Simulation summary

We ran r2SCAN meta-GGA on SrPbCdO<sub>2</sub>ICl in Cm, No. 8 (on the lattice of CaPbCdO2ICl) and found that its computed direct gap E<sub>g</sub>,dir is 3.463 eV.
When Au<sub>3</sub>ZnAl<sub>2</sub> in P4/mmm, No. 123 is calculated with HSE06 hybrid DFT, the electronic density of states near the Fermi level (within about 0.2 eV) is 0.230 states/eV per atom.